A (100)-oriented surface of Cs₂PdHgCl₆ (I4/mmm) (film thickness 14.8 Å) was studied in HSE03, where its calculated bandgap energy equals 2.53 eV.